{"compound": "wurtzite AlN", "space_group": "P63mc", "system": "Nb on Al's site", "method": "DD-RSH-CAM", "dNN(Nb–N) at q = +2 [Å]": 1.92, "Nb displacement from the ideal lattice site, charge state +2 [Å]": 0.05, "dNN(Nb–N) at q = +1 [Å]": 1.95, "Nb displacement from the ideal lattice site, charge state +1 [Å]": 0.16, "dNN(Nb–N) at q = 0 [Å]": 2.05, "Nb displacement from the ideal lattice site, charge state 0 [Å]": 0.25}